Simulation summary

formula & symmetry & case & theory & Seebeck coefficient with 10²⁰ electrons per cm³ at 300 K, with scattering in proportion to the density of states [μV/K] & Seebeck coefficient with 10²⁰ holes per cm³ at 300 K, with scattering in proportion to the density of states [μV/K] \\
\hline
La$_{2}$BiO$_{2}$ & Cmcm, #63 & temperature: 300, bands: hse06, doping: 20 & Boltzmann transport with scattering in proportion to the density of states (r²SCAN's bands fitted to HSE06's, with spin-orbit coupling) & 5 & 97 \\
MgZnSc3SbS8 & R3m & temperature: 300, bands: hse06, doping: 20 & Boltzmann transport with scattering in proportion to the density of states (r²SCAN's bands fitted to HSE06's, without spin-orbit coupling) & -29 & 219 \\
HgWS$_{2}$ & P$\bar{3}$m1, #164 & temperature: 300, doping: 20 & scattering in proportion to the density of states in r²SCAN with spin-orbit coupling & -196 & 160 \\
GaSi$_{2}$As & R3m, #160 & - & Boltzmann transport with scattering in proportion to the density of states (r²SCAN's bands fitted to HSE06's, with spin-orbit coupling) & -150 & 32 \\
AgCuHgGeTe$_{4}$ & I$\bar{4}$, #82 & temperature: 300, bands: hse06, doping: 20 & Boltzmann transport with scattering in proportion to the density of states (r²SCAN's bands fitted to HSE06's, with spin-orbit coupling) & -14 & 49 \\
HfMoTe$_{2}$S$_{2}$ & P$\bar{3}$m1, #164 & temperature: 300, bands: hse06, doping: 20 & Boltzmann transport with scattering in proportion to the density of states (r²SCAN's bands fitted to HSE06's, with spin-orbit coupling) & -122 & 85 \\
La$_{2}$ScCu$_{3}$Sb$_{4}$ & I$\bar{4}$2d, #122 & temperature: 300, bands: hse06, doping: 20 & Boltzmann transport with scattering in proportion to the density of states (r²SCAN's bands fitted to HSE06's, with spin-orbit coupling) & 3 & 19 \\
HfMoTeSe$_{3}$ & P$\bar{3}$m1, #164 & temperature: 300, bands: hse06, doping: 20 & Boltzmann transport with scattering in proportion to the density of states (r²SCAN's bands fitted to HSE06's, with spin-orbit coupling) & -117 & 67 \\
La$_{5}$Ge$_{3}$N & P6$_{3}$/mcm, #193 & temperature: 300, bands: hse06, doping: 20 & Boltzmann transport with scattering in proportion to the density of states (r²SCAN's bands fitted to HSE06's, with spin-orbit coupling) & -2 & 57 \\
stannite-type Cu$_{2}$ZnGeTe$_{4}$ & - & temperature: 300, bands: hse06, doping: 20 & Boltzmann transport with scattering in proportion to the density of states (r²SCAN's bands fitted to HSE06's, with spin-orbit coupling) & -23 & 40 \\
Li$_{2}$LaScHg$_{2}$Sb$_{4}$ & P$\bar{3}$m1, #164 & temperature: 300, bands: hse06, doping: 20 & Boltzmann transport with scattering in proportion to the density of states (r²SCAN's bands fitted to HSE06's, with spin-orbit coupling) & -53 & 17 \\
Ba3Bi2O & Pbam & temperature: 300, bands: hse06, doping: 20 & Boltzmann transport with scattering in proportion to the density of states (r²SCAN's bands fitted to HSE06's, with spin-orbit coupling) & -114 & 63 \\
stannite SnHgCu₂Te₄ & - & temperature: 300, bands: hse06, doping: 20 & Boltzmann transport with scattering in proportion to the density of states (r²SCAN's bands fitted to HSE06's, with spin-orbit coupling) & -13 & 46 \\
AgCuHgSnTe$_{4}$ & I$\bar{4}$, #82 & temperature: 300, doping: 20 & scattering in proportion to the density of states in r²SCAN with spin-orbit coupling & -22 & -8 \\
Ba$_{4}$Bi$_{2}$O & I4/mmm, #139 & temperature: 300, bands: hse06, doping: 20 & Boltzmann transport with scattering in proportion to the density of states (r²SCAN's bands fitted to HSE06's, with spin-orbit coupling) & -12 & 5 \\